Calculated properties

| Formula | Case | Theory | Remark | Minimum Al-N separation across the interface [Å] | Minimum Al-Ta separation across the interface [Å] | Minimum Cu-Ta separation across the interface [Å] |
|---|---|---|---|---|---|---|
| coincidence interface of Al-terminated θ-CuAl2(001) with Ta-terminated WC-type TaN(0001) | matched at 3:15 surface cells, rotated by 15°, TaN strained by 0.1% and -3.7% | r2SCAN meta-GGA | an idealized interface; the partner is strained, as a thick film wouldn't be; a lower structure may exist | 3.65 | 2.73 | 4.00 |